{"compound": "(101)-oriented tetragonal Hf4CoBi2 surface", "space_group": "I4/mcm", "system": "11.5 Å film", "method": "HSE06", "density of states within about 0.2 eV of the Fermi energy [states/eV per atom]": 0.531}
{"compound": "tetragonal Co8Ni", "space_group": "I4/mmm", "system": "neutral nickel antisite on the cobalt site (next to 11 Co and 1 Ni), 27-atom cell", "method": "r²SCAN", "density of states within about 0.4 eV of the Fermi energy [states/eV per atom]": 0.868, "spin polarization near E_F [%]": -68.16, "net spin magnetisation per cell [μB]": 45.91, "maximum local spin moment [μB]": 1.978}
{"compound": "(100)-oriented tetragonal RhCo2Pt surface", "space_group": "I-4m2", "system": "7.4 Å film", "method": "r2SCAN+rVV10", "magnetization M [μB/atom]": 1.40}
{"compound": "MnCr2TeO8", "space_group": "Cmmm", "system": "neutral O vacancy (next to 1 Cr, 1 Mn and 1 Te), 24-atom cell", "method": "HSE06", "remark": "not the ground state", "density of states within about 0.4 eV of the Fermi energy [states/eV per atom]": 0.094, "spin polarization near E_F [%]": 99.94, "net spin magnetisation per cell [μB]": 18, "maximum local spin moment [μB]": 3.394}